First-principles data

Calculations on tetragonal MoCuAl4 [I4/mmm] with DFT (PBEsol) yield a density of states within about 0.4 eV of the Fermi level of 0.176 states/eV per atom.
With WC, we obtain for rhombohedral ordered Ba0.5Sr0.5TiO3 [R3m] a volume of 12.3 Å³/atom.
Calculations on monoclinic ordered W0.5Mo0.5STe [Pm] with PBE+D3(BJ) yield a mean spacing of the layers of 6.401 Å.
Calculations on orthorhombic ordered Ga0.5Al0.5Sb0.75As0.25 [Fmm2] with DFT (PBEsol) yield a mean distance from As to its 4 nearest neighbours of 2.484 Å.
Calculations on the orthorhombic YSc2InAlN5(010) surface [Imm2] (9.2 Å thick film) with DFT (r2SCAN) yield a theoretical band gap of 1.34 eV.
With PET-OMat-S (machine-learned potential), we obtain for the (110) surface of NbNi2Al [Fm-3m] (4.2 Å film) a surface energy of 1.82 J/m2.
Calculations on a B_{Si} center (site 2 of 5) in monoclinic ordered Si2.5Ge0.5N4 [Cc] (1 of 10 replaced) with DFT (r2SCAN) yield a lattice constant a of 7.759 Å, a lattice constant b of 13.45 Å, a lattice constant c of 5.632 Å, a mean distance from the doped site to its 4 nearest neighbours of 1.597 Å and a change in volume per atom of -2.201 %.
Calculations on orthorhombic V2FeCo5N2 [Fmmm] with MACE-MPA-0 (machine-learned potential) yield a bulk modulus of 217 GPa.
With PBEsol+D3(BJ), we obtain for the (100) surface of SrCu2Sb2 [P4/nmm] (9.1 Å film) a density of states within about 0.2 eV of the Fermi level of 0.440 states/eV per atom.
Calculations on the trigonal ordered Si0.5Ge0.25Sn0.25(11-20) surface [P3m1] (H-terminated 4.1 Å slab) with DFT (PBE) yield an electron affinity of 2.75 eV.
With DFT (PBEsol), we obtain for monoclinic ordered Sc0.5Al0.25In0.25N [Cm] a density of 5.518 g/cm³, a mean distance to the nearest neighbour of 2.153 Å, a lattice constant a of 10.39 Å, a lattice constant b of 3.131 Å, a lattice constant c of 5.396 Å and a β of the conventional cell of 99.47 °.
With DFT (LDA), we obtain for a Si_{Ga} center in CuPt-ordered Ga0.5Al0.5As (1 of 7 replaced) (remark: doubtful: it includes the strain energy of another functional's geometry) a substitution energy of 1.48 eV.
Calculations on the tetragonal MoGeSi(110) surface [I4mm] (4.6 Å thick film) with DFT (PBE) yield a surface energy of 1.82 J/m2.
Calculations on the rhombohedral ZrSiC2(11-20) surface [R3m] (4.9 Å thick film) with DFT (PBEsol) yield a work function of 3.65 eV.
With PBE+D3(BJ), we obtain for the trigonal ordered CdS0.5Se0.5(11-20) surface [P3m1] (4.3 Å thick film) an ionization potential of 6.11 eV.
With SevenNet-l3i5 (machine-learned potential), we obtain for a N_{O} center (3-fold site) in orthorhombic ordered Ba0.5Ca0.5TiO3 [Amm2] (1 of 18 replaced) a substitution energy of 4.90 eV.